{"compound": "zircon-type HfSiO4", "system": "Ti incorporated on the Hf sublattice neighboring a Hf vacancy", "method": "HSE06", "remark": "Ti_Hf–v_Hf(-4) may not be converged; v_Hf(-4) may not be converged", "binding energy (positive if they attract) (Ti_Hf(0) + v_Hf(-4) → Ti_Hf–v_Hf(-4)) [eV]": 0.56}
{"compound": "HfZrO4", "space_group": "Pc, #7", "system": "Sc incorporated on the Hf sublattice neighboring Si incorporated on the Hf sublattice, an ordered alloy", "method": "HSE06", "remark": "some electrons of Sc_Hf–Si_Hf(-3) may be the host's own", "net spin moment (charge -3) [μB]": 0}